Simulation summary

isolated Al adatom on Al(111) with 0.25 ML of Co substituted into the surface layer / RPBE (remark: the same calculation in r2SCAN+rVV10 missed its lab check on metal adatoms; the adatom is partly embedded, or the surface buckles under it; the clean slab's structure differs between functionals; the added element's arrangement is assumed) / adsorption energy from the free atom (negative if bound): -3.832 eV